Compound & Theory & Shortest bond from adsorbate N to surface Ir [Å] & N-H bond length within the adsorbate [Å] & N-N bond length within the adsorbate [Å] \\
\hline
N2H4(ads) on Ir(100) & rev-vdW-DF2 & 2.15 & 1.03 & 1.46 \\